First-principles data

When tetragonal CaPbY (space group I4/mmm, tetragonal) is calculated with DFT (PBE), the magnetization M is 0.0 μB per atom.
We ran r2SCAN meta-GGA on trigonal La$_{2}$O$_{2}$Se (space group P-3m1, trigonal) and found that its magnetization M is 0.0 μB per atom.